First-principles data

| Formula | Case | Functional | Remark | W-Cl distance at the transition state (a bond that the reaction breaks) [Å] | Lower bound on the transition state's imaginary frequency [cm-1] |
|---|---|---|---|---|---|
| bare TiN film surface, (100) orientation | reaction WCl5 → WCl4* + Cl* (dissociative adsorption), 1.16 nm² surface cell | r2SCAN+rVV10 | its electronic state is in doubt | 3.32 | 63 |
| bare Cu(100) surface | reaction WCl5 → WCl4* + Cl* (dissociative adsorption), 1.01 nm² surface cell | r2SCAN+rVV10 | - | 3.29 | 53 |